DFT results

Crystal	Case	Method	Remark	Overall energy barrier, desorption included (largest energy rise from any state to any later state) [eV]
F-terminated β-Ga2O3(010) (11.6 F/nm²)	ligand transfer F* + TiBr4 → Br* + TiFBr3, which hands Br to a top Ga atom (originally bonded to 3 F and 2 O), 1.37 nm² surface cell	RPBE//r2SCAN+rVV10	r2SCAN+rVV10 missed its lab check on barriers; a higher saddle may lie on the way; a more strongly bound state lies off this path; the surface is metastable, as it has a lower form	0.28